{"compound": "Ag2HgGeSe2S2", "space_group": "C2", "method": "DFT-r2SCAN", "formation energy from the elements [eV per atom]": -0.27}
{"compound": "KLaTe2", "space_group": "R-3m", "method": "DFT-r2SCAN", "formation energy from the elements [eV per atom]": -1.77}
{"compound": "La4Pt3Te", "space_group": "P63/mmc", "method": "r2SCAN+rVV10", "formation energy from the elements [eV per atom]": -1.35}
{"compound": "YRh3Si2", "space_group": "Imma", "method": "DFT-r2SCAN", "formation energy from the elements [eV per atom]": -1.13}
{"compound": "CdIn7", "space_group": "Fm-3m", "method": "DFT-r2SCAN", "formation energy from the elements [eV per atom]": 0.01}
{"compound": "KSrNb2O6F", "space_group": "Imma", "method": "DFT-r2SCAN", "formation energy from the elements [eV per atom]": -3.10}
{"compound": "Cu2Zn", "space_group": "P-3m1", "method": "DFT-r2SCAN", "formation energy from the elements [eV per atom]": -0.04}
{"compound": "MgHfO3", "space_group": "R-3", "method": "DFT-r2SCAN", "formation energy from the elements [eV per atom]": -3.41}
{"compound": "Ho6HgSe4", "space_group": "Cmcm", "method": "r2SCAN+rVV10", "formation energy from the elements [eV per atom]": -1.60}
{"compound": "ZrCu4Si3", "space_group": "P4/mmm", "method": "DFT-r2SCAN", "formation energy from the elements [eV per atom]": -0.30}
{"compound": "ordered Zr0.75Ti0.25O2", "space_group": "I-42m", "method": "r2SCAN+rVV10", "formation energy from the elements [eV per atom]": -3.68}
{"compound": "HfZr5N6", "space_group": "C2/m", "method": "DFT-r2SCAN", "formation energy from the elements [eV per atom]": -1.94}